DFT results

Formula, Symmetry, Theory, Result
LaNpN2Te, Cmcm, DFT-r2SCAN, shortest Np–N bond length 2.15 Å; shortest La–N bond length 2.51 Å; shortest La–Te bond length 3.38 Å
Zr5Sn2Ge2, Cmce, DFT-r2SCAN, Zr-4d N(EF) per eV per Zr atom 0.92; Sn-5s N(EF) per eV per Sn atom 0.015; Sn-5p N(EF) per eV per Sn atom 0.22; Ge-4s N(EF) per eV per Ge atom 0.009; Ge-4p N(EF) per eV per Ge atom 0.094
Hf2MgC, R-3m, DFT-r2SCAN, Vzz(Mg) -2.17 ×10²¹ V/m²; EFG asymmetry parameter η at the Mg site 0.00; magnitude of the Mg quadrupole coupling constant 10.5 MHz; frequency of the uppermost Mg NQR line 3.14 MHz; Vzz(Hf) 16.2 ×10²¹ V/m²; EFG asymmetry parameter η at the Hf site 0.00
Na2TlFeF6, R3, r²SCAN+U, formation energy from the elements -2.65 eV per atom
AuPd2Si4, R-3m, DFT-r2SCAN, ε2^inter(3 eV) 15; ε2^inter(5 eV) 6.7
CdRhDy4, F-43m, DFT-r2SCAN, intensity reflection coefficient at 450 nm 58 %; intensity reflection coefficient at 550 nm 54 %; intensity reflection coefficient at 633 nm 51 %; intensity reflection coefficient at 650 nm 51 %
Ca2Mg12Ga7, P-3, DFT-r2SCAN, Ca-3d N(EF) per eV per Ca atom 0.31; Ga-4s N(EF) per eV per Ga atom 0.034; Ga-4p N(EF) per eV per Ga atom 0.71
DyTlK2I6, R3, r²SCAN+rVV10, shortest Dy–I bond length 3.02 Å; shortest Tl–I bond length 3.37 Å; shortest K–I bond length 3.45 Å